formula; system; functional; remark; areal density of contacts from the film's Hf to the electrode's Ir [per nm²]; shortest length of contacts from the film's Hf to the electrode's Ir [Å]; mean length of contacts from the film's Hf to the electrode's Ir [Å]
ferroelectric Pca2_1 Hf0.5Zr0.5O2(001) film sandwiched between O-terminated IrO2(100) electrodes under short-circuit conditions; 8 cation planes thick, ordered alloy, rutile IrO2 strained to fit the film, abrupt single-domain model, polarization counted from cubic fluorite, with 1/2 O removed for each outermost cation at its top interface, polarized toward the top interface, at the interface that the polarization points away from; r2SCAN+rVV10; "not checked against measurements; an electrode reconstructed; the film became distorted at an interface; the film reconstructed here"; 6.3; 3.05; 3.22